Calculated properties

r2SCAN+rVV10 run on otherwise clean A-face GaAs(111) in the 2×2 reconstruction, reaction PH3(g) + CH3* → PH2* + CH4(g) (exchange with a surface group; the molecule's H atom bonds to the surface group's C atom, and the rest of the molecule stays on the surface) at a surface Ga atom, H on an adjacent As, 1.66 nm² surface cell (remark: not checked against measurements) finished: activation barrier from the adsorbed state = 1.11 eV, transition-state energy relative to the separated reactants = 0.46 eV, E_a,rev (from adsorbed products) = 1.40 eV
rev-vdW-DF2//r2SCAN+rVV10 run on OH/H-terminated Si0.5Ge0.5(100), OH on the dimer Si and H on the dimer Ge, alternating sides along the row, reaction O-H* + ZnEt2 → O-ZnEt* + C2H6 (first ligand exchange), 1.22 nm² supercell (remark: r2SCAN+rVV10 missed its lab check on barriers; one random arrangement of the alloy) finished: activation barrier from the adsorbed state = 0.77 eV, transition-state energy relative to the separated reactants = 0.12 eV, E_a,rev (from adsorbed products) = 1.68 eV, overall barrier height, largest energy difference between any state and a later, higher one, counting desorption = 0.77 eV
rev-vdW-DF2//r2SCAN+rVV10 run on Au(111) with 0.9 F per nm² on its terrace, etch step *AuF + *F → AuF2(g) (the Au is an adatom, and takes F from the terrace), 1.16 nm² cell (remark: not checked against measurements) finished: activation energy = 0.25 eV, reverse activation barrier relative to the adsorbed products = 0.72 eV
HSE06-D3(BJ)//r2SCAN+rVV10 run on InF3(01-12), ligand transfer F* + TiCl4 → Cl* + TiFCl3, which hands Cl to a top In atom (originally bonded to 6 F; already with 2 Cl in place of as many F), 1.17 nm² cell (remark: r2SCAN+rVV10 missed its lab check on barriers; a lower path may exist; no saddle was found; the ligand ends on another atom) finished: intrinsic activation energy (relative to the adsorbed reactant) = 1.54 eV
RPBE//r2SCAN+rVV10 run on Si(100)(2×1)-F, one F atop each dimer atom, etch step (*Si)2(*SiF)GeF + HF(g) → (*Si)2GeF2 + *SiHF (HF breaking the Ge-Si dimer bond; Ge in place of the reacting Si atom), 1.18 nm² supercell (remark: r2SCAN+rVV10 missed its lab check on barriers) finished: intrinsic activation energy (relative to the adsorbed reactant) = 1.62 eV
RPBE//r2SCAN+rVV10 run on clean cobalt (0001) surface, reaction ZnEt* → Zn* + Et* (further dissociation; following ZnEt2 → ZnEt* + Et*; the grafted Zn is bonded to three Co of the surface), 0.84 nm² supercell (remark: not checked against measurements) finished: activation energy = 1.19 eV, reverse barrier = 0.42 eV
ωB97M-V//r2SCAN+rVV10 run on amorphous Al2O3 with 7.2 OH per nm², reaction O-H* + ZnEt2 → O-ZnEt* + C2H6 (first ligand exchange), 1.11 nm² cell (remark: r2SCAN+rVV10 missed its lab check on barriers; one patch of a glass that a learned potential made) finished: activation barrier from the adsorbed state = 0.55 eV, transition-state energy relative to the separated reactants = -0.58 eV, E_a,rev (from adsorbed products) = 1.79 eV, overall barrier height, largest energy difference between any state and a later, higher one, counting desorption = 0.55 eV
RPBE//r2SCAN+rVV10 run on clean InP(110) surface, etch step CHF3(g) → CHF2 (on 1 P) + F (on 1 In) (CHF3 breaking its C-F bond), 1.47 nm² supercell (remark: not checked against measurements) finished: intrinsic activation energy (relative to the adsorbed reactant) = 1.50 eV, transition-state energy relative to the separated reactants = 1.57 eV, reverse barrier = 1.83 eV, overall energy barrier (largest energy rise from any state to any later state) = 1.57 eV
ωB97M-V//r2SCAN+rVV10 with a CCSD(T) cluster correction run on α-cristobalite SiO2(101) surface with a single-silanol density of 4.9 nm⁻², reaction O-SbCl2* + H → O-SbCl* + HCl (ligand's removal by a hydrogen atom; following O-H* + SbCl3 → O-SbCl2* + HCl; the grafted Sb is bonded to one O of the surface), 1.63 nm² supercell (remark: not checked against measurements) finished: activation barrier from the adsorbed state = 0.27 eV, transition-state energy relative to the separated reactants = 0.28 eV, E_a,rev (from adsorbed products) = 1.39 eV, overall barrier height, largest energy difference between any state and a later, higher one, counting desorption = 0.36 eV
rev-vdW-DF2//r2SCAN+rVV10 run on α-AlF3(01-12) with a single AlF3 ad-unit, ligand transfer F* + B(CH3)3 → CH3* + BF(CH3)2, which hands CH3 to the added Al atom (originally bonded to 5 F), 1.92 nm² supercell (remark: r2SCAN+rVV10 missed its lab check on barriers; a higher saddle may lie on the way; the saddle covers only a later part of the step) finished: intrinsic activation energy (relative to the adsorbed reactant) = 1.14 eV, transition-state energy relative to the separated reactants = 0.60 eV, maximum energy climb along the path through desorption, from any state to a later one = 1.14 eV
r2SCAN+rVV10 run on borophosphosilicate glass with three B and two P to 14 Si (modelled as Si28B6P4O75), reaction B-O + CH3OH → B-OCH3 + H-O of one molecule with one B-O bond, at one 1.36 Å bond picked as typical, with the attacked B bonded to 3 O, and the leaving O to 1 B and 1 Si at an angle of 139° to the bond (remark: barely checked against measurements; the glass is a bond-switching model; other bonds change too; probably about 0.2 eV too low, to judge by coupled cluster on molecules; includes the molecule's move from another atom, where it may react more easily) finished: reaction barrier measured from the molecule's most stable state beside the bond = 1.71 eV
HSE06-D3(BJ)//r2SCAN+rVV10 with a CCSD(T) cluster correction run on β-Si3N4(0001) with respective NH2 and NH surface densities of 6.0 and 6.0 nm⁻², reaction N-SiH2(NEt2)* + N2H4 → N-SiH2(NHNH2)* + HNEt2 (co-reactant's ligand exchange; following N-H* + SiH2(NEt2)2 → N-SiH2(NEt2)* + HNEt2; the grafted Si is bonded to one NH of the surface), cell area 1.50 nm² (remark: r2SCAN+rVV10 missed its lab check on barriers) finished: E_a (from the adsorbed state) = 1.62 eV, transition-state energy relative to the separated reactants = 1.18 eV, activation barrier for the reverse reaction, starting from the adsorbed products = 1.47 eV, largest energy rise from any state to any later state along the reaction coordinate, including product desorption = 1.62 eV
r2SCAN+rVV10 run on bare niobium (110) facet, etch step CHF3(g) → CHF (on 4 Nb) + 2 F (each on 3 Nb) (CHF3 breaking its C-F bond), 1.23 nm² supercell (remark: not checked against measurements) finished: intrinsic activation energy (relative to the adsorbed reactant) = 0.61 eV, transition-state energy relative to the separated reactants = 0.40 eV, reverse barrier = 5.79 eV, overall energy barrier (largest energy rise from any state to any later state) = 0.61 eV
rev-vdW-DF2//r2SCAN+rVV10 run on bare β-Ga2O3(010), etch step CF3I(g) → CF3 (on 1 O) + I (on 2 Ga), with the surface's Ga-O formed, and Ga-O and Ga-O parted (CF3I breaking its C-I bond), 1.37 nm² cell (remark: not checked against measurements; the surface is metastable, as it has a lower form) finished: energy barrier from the adsorbed reactants to the transition state = 1.48 eV, transition-state energy relative to the separated reactants = 0.62 eV, reverse barrier = 3.63 eV
HSE06-D3(BJ)//r2SCAN+rVV10 with a ωB97M-V cluster correction run on 2×1 dimer-reconstructed diamond(100) surface, one F per dimer atom, etch step (*C)2(*CF)CF + F(g) → (*C)(*CF)CF2 + *C• (F• breaking the C-C back bond), 1.01 nm² supercell (remark: r2SCAN+rVV10 missed its lab check on barriers; semilocal DFT tends to lower or remove radicals' barriers) finished: intrinsic activation energy (relative to the adsorbed reactant) = 3.26 eV, transition-state energy relative to the separated reactants = 3.24 eV, reverse barrier = 1.22 eV
rev-vdW-DF2//r2SCAN+rVV10 run on MgF2 (110) surface, ligand transfer F* + B(CH3)3 → CH3* + BF(CH3)2, which hands CH3 to a top Mg atom (originally bonded to 5 F), 1.58 nm² supercell (remark: r2SCAN+rVV10 missed its lab check on barriers; a lower path may exist) finished: intrinsic activation energy (relative to the adsorbed reactant) = 2.11 eV, transition-state energy relative to the separated reactants = 1.49 eV, reverse activation barrier relative to the adsorbed products = 0.17 eV
r2SCAN+rVV10 run on monoclinic HfO2(-111) bearing 2.3 terminal OH and 2.3 bridging OH per nm² (hydroxylated), reaction O-H* + Si2H6 → O-SiH3* + SiH4 (first ligand exchange), cell area 1.31 nm² (remark: this method missed its lab check on barriers) finished: E_a (from the adsorbed state) = 0.75 eV, transition-state energy relative to the separated reactants = 0.01 eV, activation barrier for the reverse reaction, starting from the adsorbed products = 1.67 eV, largest energy rise from any state to any later state along the reaction coordinate, including product desorption = 0.75 eV
RPBE//r2SCAN+rVV10 run on hydroxylated monoclinic ZrO2(-111) surface bearing 4.5 bridging OH per nm², reaction O-H* + AlMe2(OiPr) → O-AlMe(OiPr)* + CH4 (first ligand exchange), cell area 1.33 nm² (remark: r2SCAN+rVV10 missed its lab check on barriers) finished: E_a (from the adsorbed state) = 0.57 eV, transition-state energy relative to the separated reactants = -0.40 eV, activation barrier for the reverse reaction, starting from the adsorbed products = 2.11 eV
rev-vdW-DF2//r2SCAN+rVV10 run on Ta(110) with 3.3×10¹⁴ F/cm² on its terrace, etch step *TaF3 + *F → TaF4(g) (the Ta is an adatom, and takes F from the terrace), 1.23 nm² supercell (remark: not checked against measurements; a lower path may exist; its electronic state is in doubt) finished: activation energy from the initial state = 0.75 eV
rev-vdW-DF2 on r2SCAN+rVV10 geometries run on TiO2 (amorphous), reaction Ti-O + HCl → Ti-Cl + H-O of one molecule with one Ti-O bond, at the bond with the lowest TS energy found (remark: barely checked against measurements; a learned potential made the glass; probably about 0.2 eV too low, to judge by coupled cluster on molecules; the search is unsure in glasses with a metal; the molecule may have easier ways to react; the attacked bond doesn't fully break) finished: reaction barrier measured from the molecule's most stable state beside the bond = 0.03 eV
PBE0-D3(BJ) on r2SCAN+rVV10 geometries run on hydrogenated amorphous SiCN with 21 atomic percent hydrogen (simulated as Si46N32C26H28), reaction Si-H + HBr → Si-Br + H2 of one molecule with one Si-H bond, at the bond with the lowest TS energy found (remark: barely checked against measurements; the glass is a bond-switching model; this glass's gap and easiest reactions may be those of defects; probably about 0.2 eV too low, to judge by coupled cluster on molecules; the molecule may have easier ways to react) finished: reaction barrier measured from the molecule's most stable state beside the bond = 0.72 eV
rev-vdW-DF2//r2SCAN+rVV10 run on otherwise clean Ge(001)-2×1, reaction CH(CH3)2* → H* + C3H6(g) (β-hydride elimination; the group's β H atom goes to a surface Ge atom that is two bonds from its site) at the two atoms of one dimer (Ge-CH(CH3)2 and Ge-H), 2.56 nm² cell (remark: not checked against measurements) finished: activation energy = 1.65 eV, E_a,rev (from adsorbed products) = 0.63 eV, overall barrier height, largest energy difference between any state and a later, higher one, counting desorption = 1.70 eV
RPBE//r2SCAN+rVV10 run on a-HfF4, ligand transfer F* + Zn(CH3)2 → CH3* + ZnF(CH3), which hands CH3 to a top Hf atom (originally bonded to 6 F), 1.39 nm² supercell (remark: r2SCAN+rVV10 missed its lab check on barriers; one site of one small amorphous model) finished: activation energy from the initial state = 0.16 eV, transition-state energy relative to the separated reactants = 0.61 eV, reverse activation barrier relative to the adsorbed products = 0.11 eV, maximum energy climb along the path through desorption, from any state to a later one = 1.08 eV
rev-vdW-DF2//r2SCAN+rVV10 run on GaN(0001), with three F for every four top Ga atoms, ligand transfer F* + Hacac → acac* + HF, which hands acac to a top Ga atom (originally bonded to 3 N and 3 F), 1.40 nm² cell (remark: r2SCAN+rVV10 missed its lab check on barriers; a higher saddle may lie on the way; other bonds change too; the barrier may be largely the molecule's release from another site; the polar slab has an unscreened field) finished: intrinsic activation energy (relative to the adsorbed reactant) = 0.43 eV, transition-state energy relative to the separated reactants = -2.07 eV, reverse activation barrier relative to the adsorbed products = 0.42 eV